{"compound": "*CH2CCHCCH → *CHCCHCCH + *H over Mo(321)", "method": "optB88-vdW//rev-vdW-DF2", "remark": "not checked against measurements", "reaction energy (each species adsorbed separately) [eV]": -0.40}
{"compound": "reaction Ru(acac)(CO)* → Ru(acac)* + CO* on Ru(10-11)", "system": "acac: acetylacetonate", "method": "optB88-vdW//rev-vdW-DF2", "remark": "this method puts whole depositions too far uphill; close to its periodic image, so may depend on the cell's size", "reaction energy (each species adsorbed separately) [eV]": 0.00}
{"compound": "methylated a-SiO2 slab modeling SiOCH, bearing 2.8 Si-CH3 groups and 1.4 OH groups per nm²", "system": "reaction [C4H10O3Si]H* + Ru(EtCp)2 → [C4H10O3Si]Ru(EtCp)* + EtCpH (Ru(EtCp)2 = bis(ethylcyclopentadienyl)ruthenium) at a full inhibitor layer of butyltrihydroxysilane (bound by Si(nBu)(OH)3 → SiC4H11O3* + H*; 2.8 per nm²), less one molecule per cell,, surface cell area 1.45 nm²", "method": "rev-vdW-DF2//r2SCAN+rVV10", "remark": "not checked against measurements; one patch of a glass that a learned potential made; the separated products may be too high; the slab may have a lower form", "reaction energy (from the separated reactants to the separated products) [eV]": 1.76}
{"compound": "conversion of surface-bound cyclo[CH2CH2CHCHCH2CHCHCH] to cyclo[CH2CHCHCHCH2CHCHCH] by O adatoms, with OH* as co-product, on Rh(111)", "method": "optB88-vdW//rev-vdW-DF2", "remark": "not checked against measurements", "reaction energy (each species adsorbed separately) [eV]": -0.09}